- gaseous CH3CH2CH2CH2CH2CHNH2: ωB97M-V//ωB97X-D3(BJ) (remark: not checked against measurements) ionization energy (adiabatic) 5.42 eV
- the aqueous reaction H2O2 + Si(SiH3)3(SiH2OH) → H2O + Si(SiH3)3(OSiH2OH), undissociated molecules at 1 mol/L in pure water, no explicit solvent: ωB97M-V/SMD//B3LYP-D4 (remark: checked against only a few measurements) Gibbs free energy of reaction at 25 °C -498.2 kJ/mol, reaction energy (electronic, no ZPE or thermal corrections) -514.3 kJ/mol